Task: estimate the one-shot HSE06 on r²SCAN+rVV10 orbitals and geometries result for an unsupported (001) nanosheet comprising 6 cationic layers of t-HfO2 (P42/nmc) (hkl in the 3.6 × 3.6 × 5.2 Å cell setting, 2 NH3/25 Å² adsorbed on each face) (remark: not checked against measurements; it may have no barrier to the lower form; sensitive to the arrangement of H; only metastable).
Answer: ionization potential change ΔI compared with the bare slab (bulk valence band top to vacuum level, both faces averaged) -3.67 eV

Q: What does r²SCAN+rVV10 give for the band of the Ge-H stretch of GeH bonded to three Ge (3 modes per cell) at the reacting site after the step O-H* + HfCl4 → O-HfCl3* + HCl on fully passivated Ge(100)-2×1 with one OH on each dimer atom along one side of the row and one H on each along the other (supercell cross-section 1.3 nm²) (remark: the product may have lower forms)?
A: The bond length averaged over the stretching bonds is 1.534 Å and the Cartesian force constant of the bonded pair projected onto the bond axis is 15.7 eV/Å².

Task: estimate the rev-vdW-DF2//r²SCAN+rVV10 result for the etch step CF4(g) → CF3 (on 1 O) + F (on 2 Zn) (CF4 breaking its C-F bond) on clean (10-10) face of ZnO in the wurtzite structure (supercell cross-section 1.34 nm²) (remark: not checked against measurements).
Answer: E_a (from the adsorbed state) 2.01 eV, TS energy relative to isolated reactants 1.80 eV, reverse activation barrier 3.22 eV and effective activation energy E_a,eff (greatest rise from any state to any later state) 2.01 eV

Q: What does BEEF-vdW on rev-vdW-DF2 geometries give for an ordered monolayer of the phosphonic acid C4H11O3P (R-PO(OH)2 → RPO3H* + ½ H2, R = butyl) on bare Ta(110) (4.35 molecules per nm², 1 per cell) (remark: not checked against measurements)?
A: The grafting energy per molecule from the vapour onto the ungrafted surface (favourable when negative) is -2.94 eV and the WF of the uncoated surface is 5.01 eV.